crystal	case	method	remark	total energy difference with respect to the polar Pca2_1 polymorph [meV per formula unit]
antipolar orthorhombic ZrO2 (space group Pbca) doped with Al on 6.25% of cation sites and compensating vacancies on 1.56% of O sites, dopants filling successive adjacent cation planes stacked along the polar-phase b axis	supercell of Zr30Al2O63, σij = 0 for all components	GGA-PBEsol	not checked against measurements	2.7
La/Y co-doped o-HfO2 (nonpolar Pbcn, 3.12 cation% La, 3.12 cation% Y, 1.56% of O sites vacant for charge compensation)	fully relaxed Hf30LaYO63 supercell, one special quasi-random structure	r²SCAN	not checked against measurements	37.1
strontium and niobium co-doped Hf0.5Zr0.5O2, monoclinic P21/c polymorph, 6.25% and 12.5% of cation sites respectively	fully relaxed Hf13Zr13Nb4Sr2O64 supercell, one special quasi-random structure	r²SCAN	not checked against measurements	-62.9
tetragonal P42/nmc Hf0.5Zr0.5O2 with Tm substituting 18.8% of the cation sites and charge-compensating vacancies on 4.69% of the O sites	fully relaxed Hf13Zr13Tm6O61 supercell, one special quasi-random structure	r²SCAN+rVV10	this method missed its lab check; the polar phase is strongly distorted; nearer to cubic than to tetragonal	-51.1